First-principles data

Task: estimate the DFT (PBEsol) result for Co20Al80 in the amorphous state (prepared by the melt-quenching technique) (remark: a learned potential made the glass).
Answer: shortest distance from Co to the nearest Co 2.56 Å, shortest distance from Co to the nearest Al 2.28 Å and shortest distance from Al to the nearest Al 2.50 Å